Relaxed structures from a DFT study of RuCl adsorbed on Ru/Si-terminated CsCl-type RuSi(110) precovered with 14.4 Si per nm²

They can include metastable forms and reference structures, such as a clean host or a free molecule. Learned potentials proposed many of the starting structures, and made any amorphous part.

A slab (ClRu33Si46), relaxed in rev-vdW-DF2 with the first 32 atoms held:
80
Lattice="10.1525 0 0 -3.3842 9.5719 0 0 0 25" pbc="T T F"
Ru 0.846 1.196 6
Si 3.384 1.196 6
Ru 5.922 1.196 6
Si 8.46 1.196 6
Si 0 3.59 6
Ru 2.538 3.59 6
Si 5.076 3.59 6
Ru 7.614 3.59 6
Ru -0.846 5.982 6
Si 1.692 5.982 6
Ru 4.23 5.982 6
Si 6.768 5.982 6
Si -1.692 8.375 6
Ru 0.846 8.375 6
Si 3.384 8.375 6
Ru 5.922 8.375 6
Si 0 0 8.072
Ru 2.538 0 8.072
Si 5.076 0 8.072
Ru 7.614 0 8.072
Ru -0.846 2.393 8.072
Si 1.692 2.393 8.072
Ru 4.23 2.393 8.072
Si 6.768 2.393 8.072
Si -1.692 4.786 8.072
Ru 0.846 4.786 8.072
Si 3.384 4.786 8.072
Ru 5.922 4.786 8.072
Ru -2.538 7.179 8.072
Si 0 7.179 8.072
Ru 2.538 7.179 8.072
Si 5.076 7.179 8.072
Ru 5.891 1.204 10.116
Si 8.428 1.171 10.133
Ru 2.539 3.604 10.127
Ru 7.6 3.584 10.118
Si 6.791 6.024 10.128
Ru 0.843 8.345 10.141
Si 3.36 8.348 10.122
Ru 5.928 8.376 10.133
Ru 0.852 1.195 10.159
Si 3.411 1.226 10.161
Si -0.003 3.546 10.16
Si 5.1 3.633 10.154
Si 1.681 5.946 10.197
Ru -0.856 5.979 10.173
Ru 4.237 5.994 10.182
Si -1.677 8.395 10.169
Si -1.592 4.635 12.111
Ru 4.114 9.452 12.133
Si 1.705 9.55 12.142
Si -0.006 0.025 12.174
Ru 2.623 0.079 12.237
Ru 9.151 2.241 12.215
Si 1.75 2.359 12.161
Si 6.734 2.379 12.183
Ru 4.293 2.544 12.205
Ru 0.802 4.607 12.238
Si 3.409 4.797 12.224
Ru 6.085 4.894 12.22
Si -0.018 7.195 12.208
Si 5.117 7.189 12.217
Ru 2.441 7.073 12.293
Ru -2.499 7.311 12.262
Si 7.902 5.717 14.154
Si 4.081 8.189 14.223
Si 4.112 1.036 14.308
Si 6.419 0.609 14.404
Si -0.252 1.317 14.458
Si 7.819 2.502 14.493
Si 1.227 3.144 14.479
Si 3.649 3.314 14.55
Si 1.288 6.985 14.486
Si -2.822 8.534 14.506
Si 5.941 4.168 14.599
Si -0.05 5.062 14.562
Si 3.437 5.873 14.557
Ru 5.831 6.619 14.58
Si -0.464 8.67 14.595
Cl 5.702 6.838 16.976

A slab (ClRu33Si46), relaxed in rev-vdW-DF2 with the first 32 atoms held:
80
Lattice="10.1525 0 0 -3.3842 9.5719 0 0 0 25" pbc="T T F"
Ru 0.846 1.196 6
Si 3.384 1.196 6
Ru 5.922 1.196 6
Si 8.46 1.196 6
Si 0 3.59 6
Ru 2.538 3.59 6
Si 5.076 3.59 6
Ru 7.614 3.59 6
Ru -0.846 5.982 6
Si 1.692 5.982 6
Ru 4.23 5.982 6
Si 6.768 5.982 6
Si -1.692 8.375 6
Ru 0.846 8.375 6
Si 3.384 8.375 6
Ru 5.922 8.375 6
Si 0 0 8.072
Ru 2.538 0 8.072
Si 5.076 0 8.072
Ru 7.614 0 8.072
Ru -0.846 2.393 8.072
Si 1.692 2.393 8.072
Ru 4.23 2.393 8.072
Si 6.768 2.393 8.072
Si -1.692 4.786 8.072
Ru 0.846 4.786 8.072
Si 3.384 4.786 8.072
Ru 5.922 4.786 8.072
Ru -2.538 7.179 8.072
Si 0 7.179 8.072
Ru 2.538 7.179 8.072
Si 5.076 7.179 8.072
Si 3.408 1.225 10.148
Ru 5.887 1.205 10.108
Si 8.428 1.166 10.134
Ru 2.54 3.608 10.128
Ru 7.596 3.582 10.127
Si 6.797 6.031 10.148
Ru 0.844 8.339 10.143
Si 3.357 8.344 10.114
Ru 5.926 8.38 10.13
Ru 0.847 1.2 10.152
Si 0 3.545 10.16
Si 5.097 3.632 10.157
Si 1.683 5.942 10.199
Ru -0.852 5.973 10.172
Ru 4.241 5.995 10.194
Si -1.68 8.391 10.158
Si -1.585 4.615 12.101
Ru 4.097 9.444 12.118
Si 1.698 9.552 12.134
Si 0.029 0.019 12.184
Ru 2.61 0.08 12.223
Ru 9.145 2.22 12.225
Si 1.754 2.357 12.152
Si 6.727 2.361 12.182
Ru 4.286 2.53 12.197
Ru 0.801 4.593 12.248
Si 3.421 4.799 12.243
Ru 6.08 4.887 12.245
Si -0.021 7.195 12.216
Si 5.144 7.196 12.219
Ru -2.496 7.305 12.241
Ru 2.43 7.065 12.309
Si 7.866 5.689 14.107
Si 4.007 8.15 14.177
Si 4.068 0.981 14.294
Si 6.388 0.588 14.394
Si -0.301 1.31 14.476
Si 7.774 2.492 14.496
Si 1.199 3.117 14.478
Si 3.63 3.269 14.528
Si 1.262 6.944 14.484
Si -0.534 8.6 14.522
Si 5.905 4.171 14.64
Si -0.088 5.032 14.566
Si 3.44 5.835 14.642
Ru 5.801 6.626 14.555
Si -2.89 8.571 14.703
Cl 6.497 7.804 16.736

A slab (ClRu33Si46), relaxed in rev-vdW-DF2 with the first 32 atoms held:
80
Lattice="10.1525 0 0 -3.3842 9.5719 0 0 0 25" pbc="T T F"
Ru 0.846 1.196 6
Si 3.384 1.196 6
Ru 5.922 1.196 6
Si 8.46 1.196 6
Si 0 3.59 6
Ru 2.538 3.59 6
Si 5.076 3.59 6
Ru 7.614 3.59 6
Ru -0.846 5.982 6
Si 1.692 5.982 6
Ru 4.23 5.982 6
Si 6.768 5.982 6
Si -1.692 8.375 6
Ru 0.846 8.375 6
Si 3.384 8.375 6
Ru 5.922 8.375 6
Si 0 0 8.072
Ru 2.538 0 8.072
Si 5.076 0 8.072
Ru 7.614 0 8.072
Ru -0.846 2.393 8.072
Si 1.692 2.393 8.072
Ru 4.23 2.393 8.072
Si 6.768 2.393 8.072
Si -1.692 4.786 8.072
Ru 0.846 4.786 8.072
Si 3.384 4.786 8.072
Ru 5.922 4.786 8.072
Ru -2.538 7.179 8.072
Si 0 7.179 8.072
Ru 2.538 7.179 8.072
Si 5.076 7.179 8.072
Ru 0.842 1.199 10.117
Si 3.379 1.21 10.116
Ru 5.934 1.18 10.138
Si 5.099 3.563 10.125
Ru 7.625 3.582 10.093
Ru -0.827 5.976 10.141
Si 6.802 5.972 10.127
Si -1.706 8.378 10.117
Ru 0.849 8.372 10.132
Si 8.46 1.19 10.159
Si 0.005 3.59 10.16
Ru 2.508 3.628 10.176
Si 1.696 5.997 10.232
Ru 4.226 5.986 10.176
Si 3.371 8.366 10.231
Ru 5.876 8.391 10.178
Ru 2.481 0.045 12.159
Si 5.033 0.015 12.162
Si 1.707 2.391 12.198
Ru 4.229 2.367 12.172
Si 6.797 2.376 12.172
Ru 9.276 2.408 12.154
Si 3.539 4.737 12.156
Ru 6.002 4.732 12.172
Si -1.665 4.761 12.175
Si 5.174 7.049 12.157
Ru -2.511 7.195 12.175
Si -0.03 7.215 12.164
Si -3.377 9.56 12.206
Ru 2.4 7.27 12.324
Ru 7.54 0.041 12.362
Ru 0.783 4.833 12.362
Si 3.663 0.691 14.224
Si 2.543 5.152 14.184
Si 4.463 7.856 14.184
Si -1.121 8.297 14.225
Si 9.489 0.822 14.376
Si 0.716 2.784 14.37
Si 5.869 3.387 14.365
Si 7.228 5.31 14.364
Si 7.23 1.398 14.526
Si 3.548 2.993 14.539
Si -0.592 4.709 14.534
Si 6.828 7.627 14.545
Si 0.617 6.716 14.564
Si 2.357 9.16 14.559
Ru 2.765 7.027 15.464
Cl 3.877 6.259 17.302

A slab (ClRu33Si46), relaxed in rev-vdW-DF2 with the first 32 atoms held:
80
Lattice="10.1525 0 0 -3.3842 9.5719 0 0 0 25" pbc="T T F"
Ru 0.846 1.196 6
Si 3.384 1.196 6
Ru 5.922 1.196 6
Si 8.46 1.196 6
Si 0 3.59 6
Ru 2.538 3.59 6
Si 5.076 3.59 6
Ru 7.614 3.59 6
Ru -0.846 5.982 6
Si 1.692 5.982 6
Ru 4.23 5.982 6
Si 6.768 5.982 6
Si -1.692 8.375 6
Ru 0.846 8.375 6
Si 3.384 8.375 6
Ru 5.922 8.375 6
Si 0 0 8.072
Ru 2.538 0 8.072
Si 5.076 0 8.072
Ru 7.614 0 8.072
Ru -0.846 2.393 8.072
Si 1.692 2.393 8.072
Ru 4.23 2.393 8.072
Si 6.768 2.393 8.072
Si -1.692 4.786 8.072
Ru 0.846 4.786 8.072
Si 3.384 4.786 8.072
Ru 5.922 4.786 8.072
Ru -2.538 7.179 8.072
Si 0 7.179 8.072
Ru 2.538 7.179 8.072
Si 5.076 7.179 8.072
Si 3.407 1.225 10.132
Ru 5.896 1.202 10.107
Si 8.431 1.164 10.145
Ru 2.529 3.6 10.12
Ru 7.617 3.577 10.109
Ru 0.844 8.347 10.135
Si 3.358 8.346 10.129
Ru 5.933 8.366 10.138
Ru 0.84 1.191 10.151
Si -0.006 3.539 10.167
Si 5.106 3.639 10.152
Si 1.685 5.945 10.194
Ru -0.857 5.985 10.176
Ru 4.207 6.004 10.171
Si 6.79 6.015 10.157
Si -1.686 8.385 10.178
Si -1.604 4.643 12.124
Ru 6.073 4.896 12.15
Ru 4.117 9.442 12.137
Si 1.713 9.548 12.14
Si 0.022 0.021 12.229
Ru 2.62 0.105 12.194
Ru 9.143 2.235 12.217
Si 1.733 2.366 12.168
Si 6.71 2.388 12.18
Ru 4.276 2.522 12.167
Ru 0.794 4.613 12.235
Si 3.439 4.795 12.236
Si -0.016 7.188 12.206
Si 5.131 7.178 12.22
Ru 2.421 7.064 12.311
Ru -2.487 7.321 12.303
Si 4.03 0.979 14.245
Si 7.789 5.576 14.181
Si 4.058 8.179 14.233
Si 6.348 0.58 14.391
Si -0.331 1.303 14.484
Si 7.715 2.513 14.472
Si 1.222 3.101 14.504
Si 3.716 3.317 14.473
Si -0.097 5.015 14.534
Ru 5.736 6.566 14.501
Si 1.225 6.963 14.487
Si -0.613 8.585 14.464
Si 3.412 5.841 14.593
Si -2.976 8.47 14.659
Si 5.894 4.19 15.213
Cl 6.058 3.993 17.319

A slab (ClRu33Si46), relaxed in rev-vdW-DF2 with the first 32 atoms held:
80
Lattice="10.1525 0 0 -3.3842 9.5719 0 0 0 25" pbc="T T F"
Ru 0.846 1.196 6
Si 3.384 1.196 6
Ru 5.922 1.196 6
Si 8.46 1.196 6
Si 0 3.59 6
Ru 2.538 3.59 6
Si 5.076 3.59 6
Ru 7.614 3.59 6
Ru -0.846 5.982 6
Si 1.692 5.982 6
Ru 4.23 5.982 6
Si 6.768 5.982 6
Si -1.692 8.375 6
Ru 0.846 8.375 6
Si 3.384 8.375 6
Ru 5.922 8.375 6
Si 0 0 8.072
Ru 2.538 0 8.072
Si 5.076 0 8.072
Ru 7.614 0 8.072
Ru -0.846 2.393 8.072
Si 1.692 2.393 8.072
Ru 4.23 2.393 8.072
Si 6.768 2.393 8.072
Si -1.692 4.786 8.072
Ru 0.846 4.786 8.072
Si 3.384 4.786 8.072
Ru 5.922 4.786 8.072
Ru -2.538 7.179 8.072
Si 0 7.179 8.072
Ru 2.538 7.179 8.072
Si 5.076 7.179 8.072
Ru 0.851 1.202 10.132
Si 3.385 1.21 10.099
Ru 5.903 1.21 10.102
Si 8.48 1.193 10.128
Si 5.064 3.585 10.099
Ru 7.635 3.594 10.126
Ru 4.226 5.976 10.131
Ru 0.849 8.355 10.127
Si 3.394 8.358 10.128
Si 0.004 3.581 10.204
Ru 2.505 3.613 10.203
Ru -0.858 5.991 10.227
Si 1.702 5.982 10.204
Si 6.777 5.998 10.162
Si -1.704 8.363 10.162
Ru 5.943 8.361 10.167
Si 5.053 0 12.068
Ru 7.588 0.02 12.138
Si 6.761 2.415 12.067
Ru 2.53 0.023 12.153
Ru 9.26 2.323 12.204
Si 1.714 2.351 12.197
Ru 4.251 2.378 12.242
Si 8.472 4.711 12.185
Si 3.432 4.779 12.197
Ru 5.898 4.786 12.152
Si 0.075 7.193 12.185
Ru 2.59 7.247 12.204
Si 5.084 7.165 12.225
Si -3.368 9.57 12.225
Ru 0.813 4.809 12.382
Ru 7.538 7.233 12.39
Si 7.489 1.56 14.247
Si 7.029 5.26 14.176
Si -0.923 8.371 14.177
Si 2.72 9.172 14.247
Si 3.905 0.679 14.285
Si 5.738 3.272 14.285
Si 0.859 2.925 14.395
Si 2.607 5.395 14.395
Si 9.719 0.958 14.496
Si 3.384 2.991 14.546
Si -0.863 4.561 14.523
Si 0.489 6.473 14.522
Si 4.029 7.269 14.496
Si 6.397 8.04 14.535
Ru -1.991 6.793 15.38
Cl -2.026 6.822 17.674
